Simulation summary

The band of the Si-O stretch of OH bonded to Hf and Si (one mode per cell) at the reacting site after the step O-HfCl3* + tBuOH → O-HfCl2(OtBu)* + HCl (earlier: HfCl4 binds at O-H and loses Cl as HCl) on low-cristobalite SiO2(101) (single-silanol coverage: 4.9 nm⁻²) (supercell cross-section 1.6 nm²) was studied in GGA-PBEsol (remark: the product may have lower forms), where its mean bond distance of the stretching bonds equals 1.682 Å.